DFT results

When BaHfF6 in R-3 is calculated with r2SCAN, the ρ is 6.02 g/cm^3, the decomposition energy (negative if stable) is 29 meV/atom and the cohesive energy per atom is 5.87 eV/atom. When rhombohedral Au3 Rb3 Sb2 in No. 166 is calculated with r2SCAN, the ρ is 6.73 g/cm^3 and the cohesive energy per atom is 2.75 eV/atom. We ran r2SCAN on orthorhombic Ca2 Cu1 Li1 P2 in No. 62 and found that its ρ is 3.13 g/cm^3, its decomposition energy (negative if stable) is 34 meV/atom and its cohesive energy per atom is 3.80 eV/atom. We ran r²SCAN+rVV10 on tetragonal Cd1 Cs1 Cu1 Te2 in No. 119 and found that its ρ is 5.97 g/cm^3, its decomposition energy (negative if stable) is 48 meV/atom and its cohesive energy per atom is 2.90 eV/atom. Experimentally, BiI3 (R-3) has a density of 5.64 g/cm³ (printed as specific gravity). We ran r²SCAN+D4 on monoclinic bismuth(III) iodide in No. 12 and found that its ρ is 5.54 g/cm^3 and its decomposition energy (negative if stable) is 34 meV/atom. When PdCuH in P4/mmm is calculated with PBEsol, the ρ is 9.89 g/cm^3 and the DOS(E_F) is 0.22 per eV per atom. When trigonal As4 Ba3 Pt2 Zn2 in No. 164 is calculated with r²SCAN+rVV10, the ρ is 7.49 g/cm^3, the decomposition energy (negative if stable) is 39 meV/atom, the cohesive energy per atom is 4.11 eV/atom and the DOS(E_F) is 0.46 per eV per atom. We ran r2SCAN on trigonal As2 Cu1 Li1 Th1 in No. 156 and found that its ρ is 7.27 g/cm^3, its decomposition energy (negative if stable) is 18 meV/atom and its cohesive energy per atom is 4.40 eV/atom.